We ran PBEsol on Ce-doped polar orthorhombic ZrO$_{2}$ (Pca2₁) with Ce on 12.5% of cation sites ((001) film, 0% biaxial strain, one Zr$_{28}$Ce$_{4}$O$_{64}$ SQS) (remark: not checked against measurements) and found that its lattice constant a is 5.290 Å, its lattice constant b is 5.102 Å and its lattice constant c is 5.129 Å.
We ran B3LYP-D4/C-PCM on the intermediate in the aqueous cleavage of the Sb-O bond of Sb(OH)2-OSb(OH)2 (a cluster model of the native oxide of a III-V compound of Sb) by H3PO4 (3 further explicit waters, etchant at 1 mol/L, associative path; at this point: adduct) and found that its Sb-O distance (bond to the leaving group) is 2.513 Å.
When substitutional B on the Hf site in monoclinic hafnium oxide (charge 0, spin 1/2, about C1 symmetry, nucleus: Hf with 7 O at 2.03 to 2.25 Å, 4.22 Å from the atom with the most spin) is calculated with PBEsol on HSE06 geometries (remark: the isotropic part lacks core polarization), the isotropic ¹⁷⁷Hf hyperfine coupling a is 25.9 MHz and the axial ¹⁷⁷Hf hyperfine coupling b (A∥ = a + 2b) is 5.83 MHz.
When the gas-phase ion-pair formation e⁻ + Ti(SiCl3)Cl3 → TiCl3⁻ + SiCl3⁺ + e⁻ is calculated with B2GP-PLYP-D3(BJ)//ωB97X-D3(BJ) (remark: not checked against measurements), the thermochemical threshold energy at 0 K is 7.83 eV.
We ran r2SCAN-D4//ωB97X-D3(BJ) on the electron-attachment-induced fragmentation of vapor-phase AsOF$_{3}$ into AsOF$_{2}$⁻ and neutral F (remark: not checked against measurements) and found that its thermochemical threshold energy at 0 K is 0.34 eV.
When an extra C atom in amorphous Ta36Si14N50 (in one cell, at the highest saddle of the easiest endless path, with nearby atoms N 1.37, Ta 2.05, Ta 2.15, Ta 2.43 Å away, without zero-point energy) is calculated with PBEsol on rescaled r2SCAN geometries (remark: not checked against measurements; for H in metallic glasses such barriers are mostly above the measured ones; a learned potential made the glass), the activation energy of permeation (per atom, from diamond) is 3.34 eV and the activation energy of diffusion is 2.83 eV.
We ran optB88-vdW//r2SCAN+rVV10 on the reaction [C2H3O2]* + Mo(C6H6)2 → [C2H3O2]Mo(C6H6)* + C6H6 at a full inhibitor layer of acetic acid (bound by AcOH → C2H3O2* + ½ H2; 7.4 per nm²), less one molecule per cell, on clean (110) surface of tungsten (lateral cell area: 1.48 nm²) (remark: not checked against measurements; a lower path may exist; a structure isn't fully relaxed; from a constrained structure, not a true saddle; the top may be a constrained point on the way into the layer; the true top may be higher) and found that its transition-state energy (relative to the separated reactants) is 2.67 eV.
When substitutional vanadium on the Ga site in cubic gallium phosphide (neutral charge state, spin moment 2 μ$_{B}$, defect density 1×10²⁰ cm⁻³, within the RTA at 300 K) is calculated with HSE06 (partly with r2SCAN force constants) + T-matrix and Boltzmann transport (remark: the same calculation in r2SCAN missed its lab check; leaves out scattering by the defect's spin or reorientation; from a small supercell, whose images affect the defect strongly), the phonon frequency (below which 50% of the heat is carried) is 1.9 THz and the phonon mean free path (below which 50% of the heat is carried) is 620 nm.
We ran r2SCAN on β-Ga$_{2}$O$_{3}$ (space group C2/m) doped with 3.2×10²¹ cm⁻³ Cl (5.56% substitution on the O sublattice) (periodic array of neutral dopants, site beside 3 Ga (1 of them tetrahedral), at the undoped r2SCAN lattice, no spin-orbit coupling) (remark: the same calculation in HSE06 missed its lab check) and found that its computed change in the band gap on doping (between the host-like band edges) is -0.024 eV.
We ran r2SCAN with semicore states on an In atom (bonded to 6 O at 2.11 to 2.28 Å) in amorphous In-Ga oxide (In:Ga = 1:1) (defect-free, quenched sample 1) (remark: such values missed their lab check, which had only other elements; a learned potential made the glass) and found that its quadrupole coupling C_Q of ¹¹⁵In is 175 MHz.
We ran r2SCAN+rVV10 on bare monoclinic WO3(001) (remark: a thin slab's edges, which may be those of its other face) and found that its valence band maximum relative to the vacuum level is -8.24 eV and its conduction band minimum relative to the vacuum level is -6.90 eV.
When Co on Al's site in ScAl7N8 (space group Cm) (an ordered alloy, on the 2a site with 4 N neighbours at a mean 1.91 Å) is calculated with DD-RSH-CAM (remark: this method missed its lab check), the lowest stable charge is -1 e.
When the reaction O-Zr(C5H5)(NMe2)2* + NH3 → O-Zr(C5H5)(NH2)(NMe2)* + HNMe2 (co-reactant's ligand exchange; following O-H* + ZrCp(NMe2)3 → O-Zr(C5H5)(NMe2)2* + HNMe2; the grafted Zr is bonded to one O of the surface) on α-cristobalite SiO2(101) with 4.9 single silanols per nm² (1.63 nm² cell) is calculated with RPBE//r2SCAN+rVV10 (remark: not checked against measurements), the adsorption energy before reaction (negative if bound) is -0.38 eV and the reaction energy (from the separated reactants to the separated products, at the best site found) is -0.27 eV.
We ran RPBE on Sc-site Cl at the [001] symmetric tilt Σ5 (310) boundary in the L1₂ intermetallic Al$_{3}$Sc (one impurity atom per 1.06 nm²) (remark: not checked against measurements) and found that its Rice-Wang change in the work of separation per solute atom (negative if embrittling) (solute at its most stable site on either fracture surface) is -2.98 eV.
We ran transition-state theory on RPBE with r2SCAN+rVV10's prefactor on a single Ir adatom at a B-type step on Ir(111) with 50% Cu in the edge row, at every other site (remark: the same calculation in r2SCAN+rVV10 missed its lab check on barriers; the adatom is metastable, as it's lower once it enters or rearranges the surface; the added element's arrangement is assumed; the prefactor is assumed, and may be tenfold off) and found that its rate per path of descending the step by exchange (25 °C) is 5300 s⁻¹, its rate per path of descending the step by exchange (100 °C) is 290000 s⁻¹, its rate per path of descending the step by exchange (250 °C) is 2.8e+07 s⁻¹ and its rate per path of descending the step by exchange (400 °C) is 3.6e+08 s⁻¹.
When the uptake of one C$_{10}$H$_{16}$N$_{2}$O$_{8}$ molecule by [Zr(OH)$_{4}$(H$_{2}$O)$_{2}$](aq) to produce [Zr(C$_{10}$H$_{12}$N$_{2}$O$_{8}$)(H$_{2}$O)$_{2}$](aq) with loss of 4 H$_{2}$O (ligand, in any protonation state: ethylenediaminetetraacetate) is calculated with ωB97M-V/C-PCM//B3LYP-D4 with no outer waters (remark: not checked against measurements, and ωB97M-V/SMD's mean absolute error on binding constants is 8.1 log units), the log10 of the equilibrium constant at 25 °C is 38.8.